Computed values

1. LiGaTiS4 in I-4, (100) surface: G0W0 from r2SCAN, with the vacuum from r2SCAN ionisation energy by G0W0 8.21 eV, electron affinity by G0W0 5.35 eV
2. Zn2TeSe in P-4m2, (100) surface: band alignment in G0W0 (on r2SCAN's bands) ionisation energy by G0W0 6.37 eV, electron affinity by G0W0 at the most stable face 4.11 eV
3. Mo2O5Cl2 in P-1, (001) surface: band alignment in G0W0 (on r2SCAN's bands) ionisation energy by G0W0 9.38 eV, electron affinity by G0W0 6.19 eV
4. Li₃OCl in P4/nmm, tetragonal, (001) surface: band alignment in G0W0 (on r2SCAN's bands) ionisation energy by G0W0 10.22 eV, electron affinity by G0W0 at the most stable face 2.42 eV